•N≡Ga3 dangling bond with an added F, near the interface of Si₃N₄ on polar-face GaN, 1.1 Å into the GaN from interface 2, the N face, (000-1), of GaN against Si3N4 by r2SCAN meta-GGA (remark: one site in one model; the site was built around H, so may be tight; a lower structure may be missing; the passivant doesn't stay bonded at the defect; the defect moves or rebonds away from this site; its depth differs with its charge; not checked against measurements) => F trapping energy relative to the F interstitial 4.9 Å into GaN (positive = bound), E_F at the gap center of GaN 2.59 eV, ΔE_b (positive if bound) with respect to F_i 4.9 Å deep in the GaN, E_F = E_CBM(GaN) 2.57 eV